Computed values

Crystal, Space group, System, Functional, Result
K1 Se2, #36, -, hybrid DFT (HSE06), theoretical Eg (direct) 1.13 eV; theoretical band-gap energy (incl. SOC) 1.13 eV
Ca4Ti3O10, Pbca, -, DFT (r2SCAN), optical permittivity ε_opt 5.07; lowest Γ-point optical vibrational wavenumber 46 1/cm; ω_max(Γ) with LO–TO splitting 808 1/cm; average frequency ω_avg of the polar lattice vibrations 69 1/cm
K1 Te1 Tl1, #62, (011) facet, r2SCAN+rVV10, surface energy σ 0.31 J m-2
Cu2HgTiSe4, I-42m, "temperature: 600, bands: hse06, carriers: holes, doping: 19", r2SCAN's bands fitted to HSE06's (with spin-orbit coupling), "energy gap Eg of the band structure used, at the HSE06+SOC level 1.00 eV"
Mg1 Ni1 Zn1, #63, -, "r2SCAN, at 300 K with vibrations", r2SCAN volume at 300 K including vibrational effects 14.02 Å³ per atom
B1 Co1 O3, #167, -, DFT (r2SCAN), mean atomic volume 7.8 Å³ per atom
Be1 Cd1 Te2, #122, -, r2SCAN+rVV10, mean atomic volume 27.8 Å³ per atom
Cr3 F10 H1 Li13 Mn2 Si10, #99, -, DFT (r2SCAN), G-modulus 82 GPa; elastic modulus (E) 193 GPa
Ga8 Mg2 Ni9, #191, -, DFT (r2SCAN), density 7.42 g/cc; E_compound − E_competing phases -2 meV atom⁻¹; atomisation energy per atom 3.96 eV atom⁻¹; density of states at the Fermi energy 0.35 per eV per atom
ordered CdTe0.25S0.75, #156, -, hybrid DFT (HSE06), theoretical energy gap 0.76 eV
Cs2PbSbF, R3m, -, r2SCAN+rVV10, ΔEf -1.41 eV atom⁻¹
B8 Co1 Ni7, #35, -, DFT (r2SCAN), ΔEf -0.25 eV atom⁻¹
HgZn2Sb3, P21/c, "temperature: 600, bands: hse06, carriers: holes, doping: 19", phonons at Γ and the response to a field (r2SCAN), εs (AMSET input) 33.2; effective PO phonon energy ħω_PO 10 meV
Co1 Mn1 Si4, #12, -, DFT (r2SCAN), net spin moment 0.00 Bohr magnetons per atom
Cu3 H4 Li1, #31, -, hybrid DFT (HSE06), ΔEf -0.10 eV atom⁻¹
Pt4 Ti1 V1, #47, -, DFT (r2SCAN), electrical resistivity at 300 K 18.7 μΩ·cm